DFT results

wurtzite SiGe in P63mc
functional: DFT (LDA)
remark: doubtful: it includes the strain energy of another functional's geometry
energy relative to the Pmna phase: 14.38 meV per atom